First-principles data

* β-Si3N4(0001) with 6.0 NH2 and 6.0 NH per nm², Fe atom (in C4FeO4; bonded to 4 C, and to N of the surface) of the adsorbed product of the step Fe(CO)5 → Fe(CO)4* + CO, coverage 0.67 per nm²: r2SCAN ΔSCF on r2SCAN+rVV10 geometries (remark: its lab check passed, but had no case like this; its calibration, in a metal, may not carry over; the product may have lower forms; less sure, as electrons probably drifted into a level that the hole pulls down; less sure for a transition metal in a compound) Fe 2p3/2 binding energy (referenced to the vacuum level of the adsorbate-free surface, calibrated to one measured line) 713.14 eV
* α-cristobalite SiO2(101) with 4.9 single silanols per nm², Fe atom (in FeHO; bonded to O, and to 2 O of the surface) of the adsorbed product of the step O-Fe(C5H5)* + H2O → O-Fe(OH)* + CpH (earlier: FeCp2 binds at O-H and loses Cp as CpH), coverage 0.61 per nm²: PBEsol ΔSCF on r2SCAN+rVV10 geometries (remark: its lab check passed, but had no case like this; its calibration, in a metal, may not carry over; the product may have lower forms; less sure, as electrons probably drifted into a level that the hole pulls down; about the mean of a spin-split line; functionals disagree widely; less sure for a transition metal in a compound) Fe 2p3/2 binding energy (referenced to the vacuum level of the adsorbate-free surface, calibrated to one measured line) 715.23 eV